Computed values

hydroxylated wurtzite ZnO(0001), with 5.6 bridging OH per nm², Hf atom (bonded to 3 N and C, and to 2 O of the surface) of intact adsorbed HfCp(NMe2)3, coverage 0.92 per nm²
functional: PBEsol ΔSCF on r2SCAN+rVV10 geometries
remark: its lab check passed, but had no case like this; the slab has an unscreened polarization field; partly dissociated, with a bond stretched by over 18%; the slab's own field lowers the top's lines by roughly 0.2 eV against the substrate's; its calibration, in a metal, may not carry over; a bond of the surface opens; less sure for a transition metal in a compound
Hf 4f7/2 core-level binding energy (CLBE, from the surface's pre-adsorption vacuum level, aligned to one measured peak): 18.02 eV

a-InGaZnO (In:Ga:Zn = 1:3:2), O atom (bonded to 1 Ga and 2 Zn; 3.11 Å from the defect) at interstitial H (charge -1; as H on metal; nearest metals Ga at 1.8 Å, Zn at 1.8 Å, Zn at 2.8 Å, In at 2.9 Å and Ga at 3.1 Å)
functional: r2SCAN
remark: such values missed their lab check; a learned potential made the glass; usually not the lowest form at this charge
C_Q (e²qQ/h) of ¹⁷O: 5.29 MHz
EFG tensor asymmetry: 0.12

hexagonal gallium nitride, B_Ga–Fe_Ga center, total magnetic moment 5 μB for q = 0 and 4 μB for q = -1
functional: HSE06
total mass-weighted distortion ΔQ (0/-1): 1.00 amu^½ Å
largest atomic displacement between the 0 and -1 charge states: 0.09 Å

gas-phase dissociative ionization e⁻ + VHEt3 → VHEt2 + C2H5⁺ + 2 e⁻
functional: CCSD(T)//ωB97X-D3(BJ)
remark: not checked against measurements; some of this molecule's thresholds have a large triples correction
0 K thermochemical threshold energy: 10.05 eV

monoclinic hafnium oxide (P21/c, #14), N_O–Sn_Hf center, charge +2, spin 1/2, on the O site with 3 Hf at a mean 2.08 Å, about C1 symmetry, nucleus: O with 3 Hf at 2.05 to 2.15 Å, 2.6 Å from the atom with the most spin
functional: PBEsol on HSE06 geometries
remark: the sign means little, as η is near 1
CQ(¹⁷O): 0.59 MHz

hydroxylated α-cristobalite SiO2(101) with 4.9 single silanols per nm², reaction O-Fe(C5H5)* + H2O → O-Fe(OH)* + CpH (co-reactant's ligand exchange; following O-H* + FeCp2 → O-Fe(C5H5)* + CpH; the grafted Fe is bonded to one O and one OH of the surface), slab model with a 1.63 nm² lateral cell
functional: RPBE//r2SCAN+rVV10
remark: not checked against measurements
adsorption energy prior to reaction, negative for binding: -0.45 eV
net reaction energy including product desorption, from separated reactants to separated products: 0.22 eV
reaction energy ΔE, separated reactants → separated products, at the most favorable site found: 0.10 eV
ΔE_rxn from the separated reactants to the adsorbed products, prior to desorption: -0.17 eV
energy needed to release the adsorbed product into the gas phase: 0.39 eV

rutile TiO2 (P42/mnm), Ta on Ti's site, charge 0, spin 1/2, about C2v symmetry, nucleus: Ta with 6 O at 1.96 to 1.99 Å, part of the defect, 8.86 Å from the atom with the most spin
functional: HSE06
remark: transition-metal guests' couplings missed their lab check; the defect's images may have set the spin's place; the PAW potential made test molecules' isotropic parts too large; the isotropic part lacks core polarization; in a test radical the isotropic part was over 25% off the all-electron value
Fermi contact term of the ¹⁸¹Ta hyperfine coupling: 1.86 MHz

the aqueous cleavage of the Si-N bond of Si(OSiH3)3-NHSiH3 (a cluster model of silicon oxynitride) by two HF, 3 further explicit waters, etchant at 1 mol/L, its parts already together, associative path
functional: ωB97M-V/SMD//B3LYP-D4
remark: this method missed its lab check; ωB97M-V's Si-N barriers are far below those from measured etch rates
Δ‡G at 25 °C (greatest increase from the reactants or any preceding local minimum): 46.5 kJ mol⁻¹
log10(k_Eyring/s⁻¹) per bond at 25 °C with 1 mol/L pre-associated etchant: 4.6

O diffusion along the coincidence interface of Cu(111) with O-terminated α-quartz SiO2(0001), domain-matched at 4:1 surface unit cells, 0° twist, SiO2 carrying strains of 2.8% and 2.8%
functional: RPBE
remark: the same calculation in r2SCAN missed its lab check; an idealized interface
oxygen interstitial migration energy in the [-101] direction: 0.89 eV

a-InGaZnO (In:Ga:Zn = 5:1:3), In atom (bonded to 5 O; 2.84 Å from the defect) at an O vacancy (charge 0; the missing O was bonded to 3 In and 1 Zn; nearest metals Zn at 1.7 Å, In at 2.0 Å, In at 2.2 Å, In at 2.8 Å and Zn at 3.0 Å)
functional: LAK on r2SCAN geometries
remark: such values missed their lab check, which had only other elements; a learned potential made the glass; it may ionize in a larger cell
¹¹⁵In quadrupole coupling C_Q (eQV_zz/h): -303 MHz

first transition state in the aqueous cleavage of the Ti-O bond of Ti(OSiH3)2(OH)-OSiH3 (a cluster model of a silicate of Ti) by HF with H3O⁺, 3 further explicit waters, etchant at 1 mol/L, its parts already together, a path on which the metal first binds the new group; at this point: Ti-F forms and H transfer
functional: ωB97M-V/SMD//B3LYP-D4
Ti–O(leaving group) Wiberg bond index: 0.96
intrinsic atomic orbital partial charge on the central titanium atom: 1.48 e
IAO partial charge of the leaving oxygen atom: -0.85 e
bond order (Wiberg) of the nascent Ti–F bond: 0.12

a single Co adatom on Al(111) under 3% of biaxial tension
functional: r2SCAN+rVV10
remark: the adatom is metastable, as it's lower once it enters or rearranges the surface; it's partly embedded in the top layer
minimum adatom–Al distance in the ground-state adsorption geometry: 2.22 Å
adatom height at the lowest-energy site, relative to the outermost atom of the clean surface: 0.67 Å
absolute Hirshfeld spin moment of the adatom at its most stable site: 0.73 Bohr magnetons

a-InGaZnO (In:Ga:Zn = 1:4:1), In atom (neighbours O at 2.02, 2.11, 2.13, 2.15 and 2.29 Å; nearest metal Ga at 2.91 Å; 5.43 Å from the defect) at an O vacancy holding one H (charge 0; as H on metal; the missing O was bonded to 1 In and 2 Ga; nearest metals Ga at 1.7 Å, Ga at 1.9 Å, In at 2.4 Å, Ga at 3.4 Å and Zn at 3.5 Å)
functional: HSE06 on r2SCAN geometries
remark: not checked against measurements; a learned potential made the glass; it may ionize in a larger cell; this method's Ga and In couplings were 30 to 70% too small in two measured radicals; the isotropic part lacks core polarization; this form is never the stable one in HSE06
isotropic hyperfine constant A_iso of ¹¹⁵In: 181 MHz
principal value of A(¹¹⁵In) with the smallest magnitude: 178 MHz
second-strongest principal hyperfine coupling to the indium-115 nucleus: 178 MHz
largest-magnitude eigenvalue of the In-115 hyperfine matrix: 187 MHz

rhombohedral lanthanum aluminate, N_O–Sr_La center, charge +2, atom: N with 2 O at 1.46 to 1.52 Å, 1 Al at 1.83 Å, 1 La at 2.40 Å and 1 Sr at 2.64 Å, part of the defect
functional: r2SCAN ΔSCF
remark: such values missed their lab check
N 1s XPS chemical shift vs. N on the O site (q = -1): 6.61 eV
N 1s initial-state CLS vs. N_O (q = -1): 5.90 eV
final-state relaxation contribution to the N 1s BE shift (reference: N on the O sublattice at charge -1): 0.71 eV

monoclinic ordered In0.125Al0.875N (Cm, #8), point defect Ir_In, ordered phase of the alloy
functional: DD-RSH-CAM
ZPL energy for hole capture by the 0 charge state: 2.72 eV
lattice relaxation energy for hole capture by the 0 charge state: 0.68 eV
average vibrational quantum for hole capture by a center of charge 0: 81 meV
S (Huang–Rhys, lower bound) for h⁺ capture at q = 0: 8.4
classical barrier ΔEb for non-radiative hole capture in the 0 charge state: 1.52 eV
PL peak position for radiative hole capture by the 0 charge state: 2.03 eV

the reaction CH3CH2OH* → CH3CH2O* + H* on Ru(0001) precovered with 1.9 chd per nm², 1.59 nm² cell, chd: 1,3-cyclohexadiene
functional: rev-vdW-DF2
remark: this method missed its lab check on clean surfaces' barriers; the clean surface's cell may differ in width
ΔEa,app (covered − clean), with gas-phase reference states: -0.01 eV

cubic copper (Cu) (Fm-3m, #225), Pb solute atom at the (111) surface, unreconstructed vicinal (557), A-type steps, 12.4 Å terraces, Pb adatom attached to the step, one per 7.6 Å of step length
functional: PBEsol
remark: converged only to about 0.04 eV
work function change relative to the clean surface: -0.12 eV

gaseous Ti(OMe)4(SMe2), name: (dimethyl sulfide)tetramethoxotitanium
functional: binary-encounter-Bethe (BEB) theory on Hartree-Fock orbitals with an ωB97M-V threshold
remark: not checked against measurements
electron-impact ionization rate constant (Maxwellian EEDF, Te = 2 eV): 5.8e-16 m³/s
electron-impact ionization rate constant (Maxwellian EEDF, Te = 3 eV): 4.7e-15 m³/s
electron-impact ionization rate constant (Maxwellian EEDF, Te = 5 eV): 3.3e-14 m³/s
electron-impact ionization rate constant (Maxwellian EEDF, Te = 10 eV): 1.8e-13 m³/s

La at an Hf site in a-Hf41Si11N48, averaged over the different sites
functional: RPBE on r2SCAN geometries
remark: not checked against measurements; a learned potential made the glass
E_sub with μ_La and μ_Hf set to the bulk elements: 0.56 eV

CH3CH(CH3)OH(ads) → CH3CH(CH3)O(ads) + H(ads) on Me-amd-precovered (2.5 nm⁻²) Ir(111), 1.61 nm² cell, Me-amd: N,N'-dimethylacetamidinate
functional: RPBE//rev-vdW-DF2
remark: the reactant is unbound in this method, so this means little
transition-state energy relative to the adsorbed reactant: 1.09 eV

a-InGaZnO (In:Ga:Zn = 2:3:1), Ga atom (bonded to 5 O; 3.34 Å from the defect) at interstitial H (charge -1; as H on metal; nearest metals Ga at 1.7 Å, In at 2.2 Å, Ga at 2.8 Å, Zn at 2.9 Å and In at 3.0 Å)
functional: HSE06 on r2SCAN geometries
remark: such values missed their lab check; a learned potential made the glass; usually not the lowest form at this charge; includes a lasting rearrangement of the glass
nuclear quadrupole coupling constant C_Q of ⁷¹Ga: 20.4 MHz

MoO2Br2* dissociation to MoOBr2* + O* on C2H5/Mo(110) with 3.6 C2H5 species/nm², slab area 1.12 × 10⁻¹⁴ cm² per cell
functional: RPBE//rev-vdW-DF2
remark: the layer rearranges into a higher form than its reference, and a lower one may exist
transition-state energy relative to the adsorbed reactant: 0.01 eV

bond-breaking step CH3CH2I* → CH3CHI* + H* on fluorine-precovered rhodium (111), 9.9 F nm⁻², slab area 1.01 × 10⁻¹⁴ cm² per cell
functional: harmonic transition-state theory on optB88-vdW//rev-vdW-DF2
remark: the same calculation in rev-vdW-DF2 missed its lab check on clean surfaces' barriers; any barrier to entering the layer is left out
common logarithm of the reaction probability per surface collision from the gas phase at 300 °C, layer blocking not included: 0.0

the product complex of the gas-phase ligand exchange WO2(C2H5)Cl + Zn(C2H5)2 → WO2(C2H5)2 + Zn(C2H5)Cl, singlet
functional: PBE0-D3(BJ)//ωB97X-D3(BJ)
remark: not checked against measurements
ΔH_298 with respect to the isolated reactants: -107.3 kJ mol⁻¹